Compound, System, Functional, Remark, Hill bulk modulus [GPa], Hill shear modulus [GPa]
polar orthorhombic (Pca21) HfO2 with La on 6.25% of the cation sites and F on 3.12% of the anion sites, "stress-free, one quasi-random Hf30La2O62F2 cell", DFT (PBEsol), not checked against measurements, 208, 101